Calculated properties

According to DFT (r2SCAN), monoclinic InAl2CrS6 in C2/c has an average In vibrational frequency ωav of 117 1/cm, an average Al vibrational frequency ωav of 327 1/cm, an average Cr vibrational frequency ωav of 221 1/cm and an average S vibrational frequency ωav of 255 1/cm.
At the r²SCAN+rVV10 level, rhombohedral Sr6P3N in R-3 shows an average Sr vibrational frequency ωav of 115 1/cm, an average P vibrational frequency ωav of 208 1/cm and an average N vibrational frequency ωav of 306 1/cm.
According to DFT (r2SCAN), tetragonal Ca4AsPO in I4mm has an average Ca vibrational frequency ωav of 181 1/cm, an average As vibrational frequency ωav of 129 1/cm, an average P vibrational frequency ωav of 200 1/cm and an average O vibrational frequency ωav of 359 1/cm.
According to DFT (r2SCAN), rhombohedral Zn3FeCr8S16 in R3m has an average Zn vibrational frequency ωav of 152 1/cm, an average Fe vibrational frequency ωav of 182 1/cm, an average Cr vibrational frequency ωav of 236 1/cm and an average S vibrational frequency ωav of 277 1/cm.